First-principles data

| compound | symmetry | case | method | remark | energy relative to the P3m1 order with 20% unlike pairs [meV/atom] |
|---|---|---|---|---|---|
| trigonal ordered HfS0.5Se0.5Te | P3m1, no. 156 | P3m1 configuration, 40% heteroatomic pairs | r2SCAN+rVV10 | doubtful: it includes the strain energy of another functional's geometry | -0.182 |
| hexagonal TaW2Mo2C5 | P-6m2, no. 187 | P-6m2 configuration, 7% heteroatomic pairs | DFT-r2SCAN | doubtful: it includes the strain energy of another functional's geometry | -0.478 |
| hexagonal ordered NbS1.5Se0.5 | P-6m2, no. 187 | P3m1 configuration, 15% heteroatomic pairs | DFT (LDA) | doubtful: it includes the strain energy of another functional's geometry | 4.286 |
| Ge2BiAsTe5 | P3m1 | P3m1 order with 30% unlike pairs | DFT (LDA) | doubtful: it includes the strain energy of another functional's geometry | 4.766 |
| trigonal ordered Cd0.5Hg0.25Zn0.25Te | P3m1, no. 156 | P3m1 configuration, 30% heteroatomic pairs | DFT (LDA) | doubtful: it includes the strain energy of another functional's geometry | 0.379 |
| hexagonal ordered Cd0.8Hg0.2Se | P6_3mc, no. 186 | - | DFT-PBEsol | - | 0.080 |
| trigonal La2YLuO6 | P3m1, no. 156 | P3m1 configuration, 30% heteroatomic pairs | BLYP | doubtful: it includes the strain energy of another functional's geometry | -5.719 |
| trigonal Si2SbAsTe5 | P3m1, no. 156 | P3m1 configuration, 40% heteroatomic pairs | DFT (LDA) | doubtful: it includes the strain energy of another functional's geometry | -7.098 |
| trigonal Cd2Hg3ZnTe6 | P3m1, no. 156 | P3m1 configuration, 10% heteroatomic pairs | DFT (LDA) | doubtful: it includes the strain energy of another functional's geometry | 0.556 |
| trigonal SnSSe | P3m1, no. 156 | P3m1 configuration, 10% heteroatomic pairs | PBEsol+D3(BJ) | doubtful: it includes the strain energy of another functional's geometry | -0.140 |
| trigonal ordered Sc0.25Ga0.25Al0.5N | P3m1, no. 156 | P3m1 configuration, 30% heteroatomic pairs | AM05 | - | 4.654 |
| In2GaAlN4 | P3m1 | P3m1 order with 40% unlike pairs | DFT-PBEsol | - | -4.142 |
| Hg4S2SeTe | P3m1 | P3m1 order with 40% unlike pairs | PBE+D3 | - | -0.169 |
| hexagonal ordered HfTa0.5Nb0.5N2 | P-6m2, no. 187 | P-6m2 configuration, 20% heteroatomic pairs | TPSS | doubtful: it includes the strain energy of another functional's geometry | 5.691 |
| trigonal ordered ZnS0.5Se0.25Te0.25 | P3m1, no. 156 | P3m1 configuration, 10% heteroatomic pairs | DFT-PBEsol | doubtful: it includes the strain energy of another functional's geometry | 0.248 |
| trigonal Cd2HgZn3Te6 | P3m1, no. 156 | P3m1 configuration, 10% heteroatomic pairs | MACE-MPA-0 (machine-learned potential) | - | 0.472 |